First-principles data

HfZrO4 (space group Pc), C_O, 1Hf+2Zr-coordinated O site (mean 2.11 Å), net spin polarization 1 μB in the +1 charge state and 0 μB in the 0 charge state, +1 state taken in its metastable configuration | r2SCAN (remark: one charge is never the lowest (negative U); the host also self-traps holes; such barriers missed their lab check, and real ones can be far lower) | classical activation energy for hole capture at charge 0, from the CC diagram: 0.35 eV | ΔEb for h⁺ capture (Marcus), initial charge state 0: 0.37 eV
4H-SiC, Pd_Si, 4H polytype, charge -1, spin 3/2, on the hexagonal site of Si, about C3v symmetry, nucleus: Pd with 4 C at 2.08 to 2.09 Å, part of the defect and with the most spin | DD-PBE0 on HSE06 geometries | spin-up minus spin-down electron count in the atom's Voronoi cell: 0.976 electrons
ZB GaAs, Ga_As-Mg_Ga, lowest formation energy configuration for each q | r2SCAN | lowest eigenvalue of the elastic dipole tensor in charge state 0 (positive for lattice expansion): -0.5 eV | second-largest principal component of the elastic dipole tensor for charge state 0 (positive if the defect expands the lattice): 5.5 eV | largest eigenvalue of the defect force-dipole tensor at charge 0 (positive when the defect expands the lattice): 10.7 eV
perovskite BaTiO3 with 2 Nd for Ba and 1 Ba vacancy in 8 formula units, lowest arrangement found, stress-free, space group P4mm, pseudocubic axes a ≤ b ≤ c, single domain at 0 K and fixed strain | r2SCAN+rVV10 with PBEsol's Born charges and ε∞ (remark: this method missed its lab check; a very soft mode makes the permittivity uncertain along one axis; the cell is polar, so this may be a frozen ferroelectric's response) | avg. static dielectric constant κ: 750 | static dielectric constant along a: 1110 | static permittivity εb: 1110 | static permittivity parallel to the c axis: 40.9
La2Hf2O7 (amorphous), reaction Hf-O + H2O → Hf-OH + H-O of one molecule with one Hf-O bond, at one 2.03 Å bond chosen for a low-energy saddle point, where the Hf under attack has 6 O neighbours and the leaving O has 1 Hf and 3 La, its other bonds lying at 87°, 95° and 96° to this one | r2SCAN+rVV10 (remark: this method missed its lab check on reaction energies; a learned potential made the glass; other bonds change too; the search is unsure in glasses with a metal; the molecule falls apart with no barrier; the attacked bond doesn't fully break; the energy may include a settling of the glass) | reaction energy relative to the gas-phase molecule and the pristine glass (negative = exothermic): -0.62 eV
single titanium adatom on platinum (111) subjected to 1.5% in-plane biaxial compression | r2SCAN+rVV10 (remark: this method missed its lab check on metal adatoms; the program warned about an electronic state) | adatom adsorption energy E_ads (gas-phase atom as zero, negative if bound): -6.543 eV
ScAl (space group Pm-3m), vacancy-assisted Os migration, starting from an Os_Sc–V_Sc pair, whose minimum-energy arrangement puts Os on the Al sublattice | r2SCAN (remark: not checked against measurements; activation energies built on it missed their lab check) | activation energy for migration in three dimensions: 1.87 eV | E_saddle,max (solute hops) − E_min (solute–vacancy pair): 1.87 eV
an O vacancy with added F near the interface of amorphous ZrO2 on amorphous Al2O3, 0.1 Å into the amorphous Al2O3 from interface 1 | HSE06 (remark: one site in one model; a metastable level; the glass itself may hold the carrier; includes a wider rearrangement of the stack; involves a charge at which the stack's own anions bond to each other; this method missed its lab check) | +3/+2 trap level above the valence band edge of amorphous ZrO2: 0.82 eV